Compound  Symmetry  Functional  Remark  Result
PbCaK2Sb2  Ibam  r2SCAN+rVV10  -  mean atomic volume 37.9 Å³/atom
Be3GdAs3  R-3  r²SCAN  -  hole effective mass m_h* in the (001) plane 0.29 m0; hole mass parallel to the c-axis 0.63 m0
Ca2YNi4Ga2  C2/m  r²SCAN  -  imaginary part of the dielectric constant due to interband transitions at 0.5 eV 81; imaginary part of the dielectric constant due to interband transitions at 0.75 eV 42; imaginary part of the dielectric constant due to interband transitions at 1 eV 23; imaginary part of the dielectric constant due to interband transitions at 1.25 eV 16; imaginary part of the dielectric constant due to interband transitions at 1.5 eV 16; imaginary part of the dielectric constant due to interband transitions at 2 eV 14
RhNi4La  Cmmm  r²SCAN  -  average partial charge on lanthanum by Bader partitioning 1.50 e; average partial charge on nickel by Bader partitioning -0.21 e; average partial charge on rhodium by Bader partitioning -0.67 e
CaYbPBr  R3m  r2SCAN+rVV10  -  average partial charge on calcium by Bader partitioning 1.44 e; average partial charge on ytterbium by Bader partitioning 1.45 e; average partial charge on phosphorus by Bader partitioning -2.00 e; average partial charge on bromine by Bader partitioning -0.89 e
Ti2Ho2O7 pyrochlore  -  r2SCAN shifted to the HSE06 gap  4f levels left out  long-wavelength index of refraction 2.19; ion-clamped dielectric constant 4.77; RI at 589 nm 2.25; V_d 25; energy at which direct absorption first reaches 1 per micrometre 4.50 eV; computed absorption edge offset above E_g 0.02 eV
RhTiBaP2  I-4m2  r²SCAN  -  mean atomic volume 20.8 Å³/atom
Pd3SnTe  Pmc21  r²SCAN  -  D(E_F) with spin-orbit interaction 0.45 per eV per atom